First-principles data

crystal  symmetry  method  static dielectric constant
BaSiP2O8  #12  r2SCAN  8.0